DFT results

r2SCAN gives the (001) facet of UGeO4 in I41/a (11.0 Å film) a net magnetic moment μ of 0.33 μB per atom.